Q: What does r2SCAN give for a Zn atom (bonded to 4 O; 3.90 Å from the defect) at an O vacancy (charge 0; the missing O was bonded to 3 In and 1 Zn; nearest metals In at 1.8 Å, Zn at 1.8 Å, In at 2.5 Å, In at 3.1 Å and Zn at 3.6 Å) in amorphous In-Ga-Zn oxide (In:Ga:Zn = 4:2:3) (remark: such values missed their lab check; a learned potential made the glass)?
A: The ⁶⁷Zn quadrupolar coupling constant C_Q is -20.3 MHz and the electric-field-gradient (EFG) asymmetry η is 0.64.

Q: What does r2SCAN with semicore states give for a Zn atom (bonded to 4 O at 1.92 to 2.15 Å) in low-density a-InGaZnO4 (ρ = 4.75 g/cm³) (undefected host, quenched structure no. 6) (remark: such values missed their lab check; a learned potential made the glass)?
A: The ⁶⁷Zn quadrupolar coupling constant C_Q is 27.6 MHz.

Q: What does LAK on r2SCAN geometries give for a Zn atom (bonded to 4 O; 2.32 Å from the defect) at interstitial H (charge -1; as a hydroxyl; nearest metals Zn at 2.3 Å, Zn at 2.5 Å, Zn at 2.6 Å, In at 2.9 Å and Zn at 2.9 Å) in amorphous indium gallium zinc oxide with an atomic ratio of In:Ga:Zn = 1:1:2 (remark: such values missed their lab check; a learned potential made the glass; it may ionize in a larger cell; metals trap two of the electrons, and in HSE06 such forms are almost never as stable as charge +1; includes a lasting rearrangement of the glass)?
A: The ⁶⁷Zn quadrupolar coupling constant C_Q is -23.7 MHz.

Task: estimate the r2SCAN with semicore states result for a Zn atom (bonded to 5 O at 1.87 to 2.28 Å) in amorphous indium gallium zinc oxide with an atomic ratio of In:Ga:Zn = 2:1:2 (undefected host, quenched structure no. 1) (remark: such values missed their lab check; a learned potential made the glass).
Answer: ⁶⁷Zn quadrupolar coupling constant C_Q -24.4 MHz

Q: What does HSE06 on r2SCAN geometries give for a Zn atom (bonded to 4 O; 3.81 Å from the defect) at interstitial H (charge +1; as a hydroxyl; nearest metals Zn at 2.5 Å, Zn at 2.5 Å, Zn at 2.6 Å, Zn at 2.6 Å and Zn at 2.6 Å) in amorphous In-Zn mixed oxide with a molar In-to-Zn ratio of 1:3 (remark: such values missed their lab check; a learned potential made the glass; includes a lasting rearrangement of the glass; the sign means little, as η is near 1)?
A: The ⁶⁷Zn quadrupolar coupling constant C_Q is -24.6 MHz.

Q: What does r2SCAN give for a Zn atom (bonded to 5 O; to 4 O without the defect; 3.60 Å from the defect) at an O vacancy holding two H (charge 0; as two H on metals; the missing O was bonded to 3 In; nearest metals In at 2.0 Å, In at 2.4 Å, In at 2.5 Å, In at 2.6 Å and In at 3.1 Å) in amorphous indium gallium zinc oxide with an atomic ratio of In:Ga:Zn = 5:1:6 (remark: such values missed their lab check; a learned potential made the glass; includes a lasting rearrangement of the glass)?
A: The ⁶⁷Zn quadrupolar coupling constant C_Q is 14.3 MHz and the electric-field-gradient (EFG) asymmetry η is 0.73.

Q: What does HSE06 on r2SCAN geometries give for a Zn atom (bonded to 4 O; 3.31 Å from the defect) at an O vacancy holding two H (charge 0; as two H on metals; the missing O was bonded to 1 In, 1 Ga and 2 Zn; nearest metals Ga at 1.8 Å, Zn at 1.8 Å, Zn at 2.5 Å, In at 2.9 Å and Zn at 3.5 Å) in amorphous In-Ga-Zn oxide (In:Ga:Zn = 1:3:6) (remark: such values missed their lab check; a learned potential made the glass; includes a lasting rearrangement of the glass)?
A: The ⁶⁷Zn quadrupolar coupling constant C_Q is 18.5 MHz.

Task: estimate the LAK on r2SCAN geometries result for a Zn atom (bonded to 4 O at 1.92 to 2.05 Å) in amorphous In-Ga-Zn oxide (In:Ga:Zn = 3:1:2) (defect-free, quenched sample 3) (remark: such values missed their lab check; a learned potential made the glass).
Answer: ⁶⁷Zn quadrupolar coupling constant C_Q 10.9 MHz